First-principles data

1. Ni₁₅CuSr₁₆O₄₈ in P1̄: r²SCAN+U formation energy -1.84 eV/atom
2. SnAs₃(101̄4) in R3̄m: r²SCAN+rVV10 surface energy 0.47 J/m2
3. Ca2Ir in I4/mcm, (211) surface: r2SCAN surface energy 0.78 J/m2
4. G-phase Ni₁₆Ti₆Ge₇: LDA volume 11.9 Å³/atom
5. AgNbO3 in C2/m: DD-RSH-CAM with spin-orbit coupling computed excess of the least direct gap over the band gap by DD-RSH-CAM 0.02 eV
6. La₄Sb₂O in I4/mmm: r²SCAN+rVV10 formation energy -1.75 eV/atom
7. CdKCl₃ in Pnma: r2SCAN volume 25.9 Å³/atom
8. Rh2SnAs in Pmn21, (101) surface: r2SCAN surface energy 1.28 J/m2
9. IrO₂(111) in Pa3̄: the study of adsorption in BEEF-vdW (on RPBE's structures) spread of the adsorption energy of H over BEEF-vdW's ensemble 0.16 eV, spread of the adsorption energy of S over BEEF-vdW's ensemble 0.18 eV, spread of the adsorption energy of H less that of S over BEEF-vdW's ensemble 0.15 eV
10. GaI₃O₉(112̄1) in P6₃: r²SCAN+rVV10 surface energy 0.80 J/m2
11. Zn₂LaPN₄(101̄0) in P3₁21: r2SCAN ionization potential 3.54 eV
12. AlCuSeS in I2₁2₁2₁: r²SCAN+rVV10 computed band gap 1.82 eV